GaN₂Zr₃ [P6₃/mmc]; r2SCANh; formation energy from the elements: -1.49 eV per atom
CaF₆Pd [R-3]; r2SCAN; formation energy from the elements: -2.53 eV per atom
Au₅Ge₃La₂ [Ibam]; r2SCAN; formation energy from the elements: -0.65 eV per atom
Co₂Pt₃ [R-3m]; r2SCAN; formation energy from the elements: -0.09 eV per atom
La3Fe5O12 [Ia-3d]; r2SCAN+U; formation energy from the elements: -2.54 eV per atom
MoP2O7 [Pa-3]; r2SCAN+U; formation energy from the elements: -2.30 eV per atom
GeLiY [P-62m]; r2SCAN; formation energy from the elements: -0.82 eV per atom
ordered Ag₂In₀.₁₂₅Al₀.₈₇₅BO₄ [I-4]; HSE06; formation energy from the elements: -1.68 eV per atom
ThGeSe [I4/mmm]; r2SCAN; formation energy from the elements: -1.45 eV per atom
Ga₂₀O₄₈RuSc₁₁ [F222]; r2SCAN; formation energy from the elements: -2.59 eV per atom
KNi₂Si [Pmmn]; r2SCAN; formation energy from the elements: -0.18 eV per atom
Sn₂Te₃ [R-3m]; rev-vdW-DF2; formation energy from the elements: -0.21 eV per atom